Within DFT (r2SCAN), the F_Cu-N_i pair in Cu in Fm-3m (supercell of 108 sites, pair distance 3.46 Å, 1 shared host neighbour, N with 6 neighbouring Cu) is found to have a change in the relaxation volume on pairing of 0.5 Å³, a largest displacement of a host atom of 0.20 Å, a Bader charge of F of -0.76 e, a shortest F-Cu distance of 2.17 Å, a displacement of F off the lattice site of 0.60 Å and a Bader charge of N of -1.21 e.